crystal; case; theory; Bader charge on Ru in the ground state [e]; final-state partial charge on Ru from Bader analysis, including the charge of the core hole [e]
Ru(0001) surface with a 1/4 ML p(2×2) oxygen adlayer in hcp hollow sites; "surface Ru atom (bonded to 9 Ru, and to O of the adsorbate; 1.1 Å below the adsorbate-free surface's top heavy atom) beside intact adsorbed AlMe2(OiPr), surface concentration Γ = 0.99 nm⁻²"; r2SCAN on r2SCAN+rVV10 geometries; 0.20; -0.10